Computed values

4H-SiC (P63mc) with Sn on 2.78% of the C sites (1.3×10²¹ cm⁻³), periodic array of neutral dopants, site beside 4 Si (hexagonal), at the undoped r2SCAN lattice, site symmetry 3m, no spin-orbit coupling; HSE06 on r²SCAN geometries (remark: not checked against measurements; another form is close in energy, and other methods may prefer it); number of free charge carriers in the host bands per impurity atom 0.00; calculated doped-supercell band gap (filled to empty bands, sampled k-points) 1.645 eV
unmodified copper (100), ordered monolayer of the phosphonic acid C6H7O3P (R-PO(OH)2 → RPO3H* + ½ H2, R = phenyl), 3.94 molecules/nm², 2 per cell; r²SCAN+rVV10 on rev-vdW-DF2 geometries (remark: not checked against measurements); reaction energy per molecule relative to the uncoated surface and gas-phase molecules (negative = favorable) -2.39 eV; substrate workfunction (WF) before SAM deposition 4.67 eV
amorphous mixed oxide of indium, gallium and zinc in the atomic proportions 5:1:3, O atom (bonded to 2 In and 1 Ga; 2.43 Å from the defect) at an O vacancy holding two H (charge 0; as two H on metals; the missing O was bonded to 3 In and 1 Ga; nearest metals Ga at 1.9 Å, In at 2.3 Å, In at 2.3 Å, In at 2.4 Å and In at 3.5 Å); LAK on r²SCAN geometries (remark: such values missed their lab check; a learned potential made the glass); ¹⁷O NMR quadrupolar coupling parameter C_Q 4.85 MHz
ZrO2 in Pca21, interstitial Cl; hybrid DFT (HSE06) (remark: the guest may have taken a host atom's site; this charge state isn't settled); shortest Cl–Zr separation, defect charge +2 2.39 angstrom
gas-phase ion-pair dissociation e⁻ + ReO2F3 → ReO2F2⁺ + F⁻ + e⁻; r²SCAN-D4//ωB97X-D3(BJ) (remark: not checked against measurements); thermochemical reaction threshold ΔE(0 K) 10.25 eV
wurtzite ZnO in P63mc, vacancy of O next to a vacancy of Zn, charge +2, spin 1, about Cs symmetry, nucleus: Zn with 4 O at 1.90 to 2.00 Å, 4.69 Å from the atom with the most spin; r²SCAN on HSE06 geometries; zinc-67 nuclear quadrupole coupling constant (NQCC) -12.0 MHz; spin density integrated over the atom's Voronoi cell 0.010 electrons
InGaZnO4 in the amorphous phase, O atom (bonded to 2 Ga and 1 Zn; 3.40 Å from the defect) at an O vacancy holding one H (charge -1; as H on metal; the missing O was bonded to 2 In, 1 Ga and 1 Zn; nearest metals Zn at 1.6 Å, Ga at 2.2 Å, In at 2.4 Å, Ga at 3.1 Å and In at 3.3 Å); DFT (r2SCAN) (remark: not checked against measurements; a learned potential made the glass; metals trap two of the electrons, and in HSE06 such forms are almost never as stable as charge +1; without the cell's charged background, about 0.2 eV higher per unit of positive charge; with the core hole its sign may differ); initial-state chemical shift of the O 1s binding energy from its mean in the defect-free film 0.66 eV; O 1s binding energy shift without final-state effects, relative to the same atom in the absence of the defect 0.07 eV
homogeneous gas-phase protolytic reaction between HfF4 and HCOOH producing Hf(HCOO)F3 and HF; ωB97X-D3(BJ); S(TS) − S(separated reactants) at 298 K and 1 bar on the singlet spin surface -158.8 J/(mol K); ΔZPVE from the separated reactants to the singlet TS 0.4 kJ mol⁻¹